{"formula": "AlSiCN", "sg": "Pmc21, no. 26", "xc": "r²SCAN+rVV10", "atomic volume [Å³ per atom]": 10}
{"formula": "Sc3SbSe2", "sg": "C2/c, no. 15", "xc": "r2SCAN", "D_calc [g/cm^3]": 5.20, "ΔE vs. competing phases [meV per atom]": 43, "cohesion energy [eV/atom]": 4.84, "D(EF) [per eV per atom]": 0.52}
{"formula": "NbBe4 intermetallic", "sg": "I4/mmm, no. 139", "case": "(100) surface plane", "xc": "r2SCAN", "E_surf [J m-2]": 3.1}
{"formula": "tantalum boride Ta3B2", "sg": "P4/mbm, no. 127", "case": "dilute In solute", "xc": "r2SCAN", "dissolution energy of indium [eV]": 2.30, "In solution enthalpy at saturation [eV]": 2.30, "In-induced volume change per dopant atom [Å^3]": 2.1}
{"formula": "K3TeF7", "sg": "P4/mbm", "xc": "r²SCAN+rVV10", "atomic volume [Å³ per atom]": 17}
{"formula": "cesium tin phosphide Cs2SnP2", "sg": "Ibam, no. 72", "xc": "HSE06", "calculated lowest direct bandgap [eV]": 2.42, "calculated band gap with SOC [eV]": 2.09}
{"formula": "Ti3Nb13 intermetallic", "sg": "Amm2, no. 38", "case": "H_i", "xc": "r2SCAN", "H–host binding energy for a single guest atom [eV]": 0.73, "change in cell volume induced by one extra hydrogen atom [Å^3]": 2.8, "change in total cell magnetisation on addition of one hydrogen atom [Bohr magnetons]": 0.00}
{"formula": "bismuth platinum sulfide BiPtS", "sg": "P213, no. 198", "case": "v_Pt^×, Pt-rich", "xc": "r2SCAN", "formation enthalpy [eV]": 0.3}
{"formula": "zirconium tantalum gallium germanide Zr2Ta3Ga2Ge2", "sg": "P21/c, no. 14", "xc": "r2SCAN", "E_form [eV/atom]": -0.7}
{"formula": "tungsten manganese boride WMn2B4", "sg": "Immm, no. 71", "case": "(114) surface plane", "xc": "r2SCAN", "E_surf [J m-2]": 2.2}
{"formula": "MnNi3Ge2", "sg": "P21/m", "xc": "r²SCAN+rVV10", "net magnetic moment μ [Bohr magnetons per atom]": 0.0}
{"formula": "barium nickel zirconium oxide Ba24NiZr5O36", "sg": "P-3, no. 147", "case": "(10-11) surface plane, no spin", "xc": "r2SCAN", "E_surf [J m-2]": 0.8}
{"formula": "LiLa(CN2)2", "sg": "P21/m", "xc": "r2SCAN", "bulk modulus B [GPa]": 82}
{"formula": "ScBi3Si6O18", "sg": "P3, no. 143", "xc": "r²SCANh", "net magnetic moment μ [Bohr magnetons per atom]": 0.0}
{"formula": "Ni5Cu7 intermetallic", "sg": "P-3m1, no. 164", "xc": "r2SCAN", "modulus of rigidity (G) [GPa]": 74, "Young's modulus E [GPa]": 196}
{"formula": "palladium tin antimonide Pd3Sn2Sb", "sg": "Cmcm, no. 63", "case": "(201) surface plane", "xc": "RPBE", "remark": "perhaps lowered by a distortion", "E_surf [J m-2]": 0.6}
{"formula": "scandium zinc nitride Sc2ZnN", "sg": "Cmcm, no. 63", "case": "C_i", "xc": "r2SCAN", "C–host binding energy for a single guest atom [eV]": 0.48, "change in cell volume induced by one extra carbon atom [Å^3]": 3.7, "change in total cell magnetisation on addition of one carbon atom [Bohr magnetons]": 0.00}
{"formula": "Cu4P3Se4", "sg": "P-1, no. 2", "xc": "r2SCAN", "modulus of rigidity (G) [GPa]": 24, "Young's modulus E [GPa]": 61}
{"formula": "Ba3Rh7B2", "sg": "R-3m", "case": "(0001) surface", "xc": "r2SCAN", "r²SCAN ΔE_ads(O) [eV]": -0.86, "r²SCAN ΔE_ads(C) [eV]": 1.14, "r²SCAN adsorption energy difference ΔE_C* − ΔE_O* [eV]": 1.996}
{"formula": "TiNa2TeO6", "sg": "R3, no. 146", "xc": "HSE06", "calculated bandgap [eV]": 4.5}
{"formula": "Na2AuBi intermetallic", "sg": "Cmcm, no. 63", "case": "v_Bi^×, Bi-rich", "xc": "r2SCAN", "formation enthalpy [eV]": 1.9}
{"formula": "copper vanadium oxide Cu2VO5", "sg": "P21/c, no. 14", "xc": "r²SCAN+U+rVV10", "E_form [eV/atom]": -1.3}
{"formula": "ZnTiN2", "sg": "I-42d", "xc": "r2SCAN", "D_calc [g/cm^3]": 4.91, "ΔE vs. competing phases [meV per atom]": 11, "cohesion energy [eV/atom]": 4.99}
{"formula": "lutetium ruthenium tantalum oxide Lu12RuTa3O28", "sg": "C2, no. 5", "xc": "r2SCAN", "modulus of rigidity (G) [GPa]": 91, "Young's modulus E [GPa]": 229}